Simulation summary

Formula	Space group	Case	Functional	Lowest zone-center optical phonon frequency (negative if imaginary) [1/cm]
TiReSi	P6̄2m, hexagonal	[0001] axis strained uniaxially by +1%	DFT-r2SCAN	147.6